Calculated properties

Q: What does SevenNet-l3i5 (machine-learned potential) give for the neutral V_La defect (site 1 of 3) in SrLa₃Ti₄O₁₂ [#25] (40-atom supercell, referenced to the pure elements)?
A: The formation enthalpy is 2.47 eV.

Task: estimate the GGA-PBEsol result for the neutral Al_Ir defect in IrCuAl₂ [#67] (32-atom supercell, referenced to the pure elements).
Answer: formation enthalpy 4.25 eV

Q: What does HSE give for a neutral Ir vacancy (11-fold site) in Mg2Ta2Ir3 [R-3m] (28-atom cell, from the pure elements) (remark: doubtful: it includes the strain energy of another functional's geometry)?
A: The formation enthalpy is 3.70 eV.

Task: estimate the HSE result for the neutral Fe_Mn defect in MnFeCo₂ [#119] (32-atom supercell, referenced to the pure elements) (remark: doubtful: it includes the strain energy of another functional's geometry).
Answer: formation enthalpy -0.86 eV

Q: What does GGA-PBEsol give for a neutral C vacancy (site 2 of 3) in Ti3Nb2Al2C3 [R3m] (40-atom cell, from the pure elements)?
A: The formation enthalpy is 2.45 eV.

Q: What does PET-MAD-S 1.6 (machine-learned potential) give for the neutral V_Au defect (10-fold site) in Au₂Al [#36] (in the aluminum-rich limit, using a cell of 36 atoms)?
A: The formation enthalpy is 0.16 eV.

Task: estimate the r²SCAN result for the neutral V_S defect (2-fold site) in Al₂S₃ [#109] (in the sulfur-rich limit, using a cell of 40 atoms).
Answer: formation enthalpy 3.56 eV

Task: estimate the PET-OMat-S (machine-learned potential) result for a neutral H interstitial in CaCuSb [P63/mmc] (24-atom cell, from the pure elements).
Answer: formation enthalpy 0.26 eV

Q: What does HSE give for the neutral Mo_Te defect (3-fold site) in MoSn₃S₄Te₄ [#8] (24-atom supercell, referenced to the pure elements) (remark: doubtful: it includes the strain energy of another functional's geometry)?
A: The formation enthalpy is 1.38 eV.

Task: estimate the r²SCAN result for the neutral Alᵢ defect in HfZr₃Al₂C₂ [#156] (32-atom supercell, referenced to the pure elements).
Answer: formation enthalpy -0.97 eV

Task: estimate the PET-OMat-S (machine-learned potential) result for the neutral Sc_Rh defect in Sc₃Rh₂PdGa₃ [#157] (27-atom supercell, referenced to the pure elements).
Answer: formation enthalpy 2.17 eV

Q: What does SOGGA give for the neutral Hᵢ defect in CuTe₂Se₂ [#2] (30-atom supercell, referenced to the pure elements) (remark: doubtful: it includes the strain energy of another functional's geometry)?
A: The formation enthalpy is 0.23 eV.

Q: What does OFR2 give for the neutral V_Al defect (14-fold site) in RuRh₂Al₃ [#123] (24-atom supercell, referenced to the pure elements) (remark: doubtful: it includes the strain energy of another functional's geometry)?
A: The formation enthalpy is 4.10 eV.

Q: What does TPSS give for a neutral Au-on-Na antisite in NaAu3ZrTe4 [P-43m] (36-atom cell, from the pure elements) (remark: doubtful: it includes the strain energy of another functional's geometry)?
A: The formation enthalpy is 2.14 eV.

Task: estimate the HSE result for the neutral Al_Pt defect in PtNi₃Al₄ [#139] (32-atom supercell, referenced to the pure elements) (remark: doubtful: it includes the strain energy of another functional's geometry).
Answer: formation enthalpy 2.74 eV

Task: estimate the r²SCAN result for the neutral P_Sb defect (site 6 of 6) in In₂Ga₂PSb₃ [#8] (48-atom supercell, referenced to the pure elements).
Answer: formation enthalpy -0.02 eV

Task: estimate the vdW-DF2 result for the neutral Mg_Cu defect in Ba₄Mg₂RhCu [#187] (32-atom supercell, referenced to the pure elements) (remark: doubtful: it includes the strain energy of another functional's geometry).
Answer: formation enthalpy 0.96 eV

Q: What does AM05 give for the neutral In_As defect in ordered InAs₀.₂₅Sb₀.₇₅ [#121] (32-atom supercell, referenced to the pure elements) (remark: doubtful: it includes the strain energy of another functional's geometry)?
A: The formation enthalpy is 1.21 eV.

Q: What does GGA-PBEsol give for the neutral V_Pb defect (site 5 of 5) in Pb₅CdSe₃Te₃ [#25] (24-atom supercell, referenced to the pure elements)?
A: The formation enthalpy is 1.81 eV.

Task: estimate the GGA-PBEsol result for a neutral Se-on-Te antisite (site 3 of 3) in Sb2SeTe2 [P-1] (30-atom cell, from the pure elements) (remark: doubtful: it includes the strain energy of another functional's geometry).
Answer: formation enthalpy -0.24 eV

Q: What does PET-OMat-S (machine-learned potential) give for the neutral W_Pt defect (site 2 of 5) in WPt₁₄Pd [#123] (32-atom supercell, referenced to the pure elements)?
A: The formation enthalpy is -0.20 eV.

Q: What does r²SCAN give for the neutral Mgᵢ defect in Ca₂MgPt₇P₃ [#119] (26-atom supercell, referenced to the pure elements)?
A: The formation enthalpy is 0.01 eV.

Q: What does DFT-LDA give for the neutral V_F defect (site 1 of 3) in a sheet of Ge₂SnF₈ (33-atom supercell, referenced to the pure elements) (remark: doubtful: it includes the strain energy of another functional's geometry)?
A: The formation enthalpy is 4.23 eV.

Task: estimate the GGA-PBEsol result for the neutral V_N defect (site 2 of 2) in In₆N₂P₃Sb [#6] (24-atom supercell, referenced to the pure elements).
Answer: formation enthalpy 0.65 eV

Task: estimate the GGA-PBEsol result for the neutral V_O defect in Cs₃OsO₄ [#139] (32-atom supercell, referenced to the pure elements).
Answer: formation enthalpy 2.63 eV

Q: What does r2SCAN+rVV10 give for a neutral Ni vacancy (site 3 of 3) in Ca2Ni3P4 [P-4m2] (36-atom cell, from the pure elements)?
A: The formation enthalpy is 1.27 eV.

Q: What does GGA-PBEsol give for the neutral Rh_Sn defect in YRh₅SnP₂ [#123] (36-atom supercell, referenced to the pure elements)?
A: The formation enthalpy is 2.78 eV.

Task: estimate the r²SCAN result for the neutral Si_Se defect (site 2 of 2) in Sc₄SiSe₃ [#139] (32-atom supercell, referenced to the pure elements).
Answer: formation enthalpy 1.98 eV

Q: What does MS0 give for the neutral Se_Cr defect in CrAsSe [#29] (24-atom supercell, referenced to the pure elements) (remark: doubtful: it includes the strain energy of another functional's geometry)?
A: The formation enthalpy is 2.78 eV.

Q: What does HSE give for the neutral Asᵢ defect in B₆P₅As [#8] (24-atom supercell, referenced to the pure elements) (remark: doubtful: it includes the strain energy of another functional's geometry)?
A: The formation enthalpy is 9.03 eV.

Q: What does GAM give for the neutral V_Ga defect (site 3 of 7) in InGa₇TeSe₇ [#1] (32-atom supercell, referenced to the pure elements) (remark: doubtful: it includes the strain energy of another functional's geometry)?
A: The formation enthalpy is 1.89 eV.

Task: estimate the rev-vdW-DF2 result for the neutral Hᵢ defect in MnFeAl₁₂ [#38] (28-atom supercell, referenced to the pure elements) (remark: doubtful: it includes the strain energy of another functional's geometry).
Answer: formation enthalpy 0.45 eV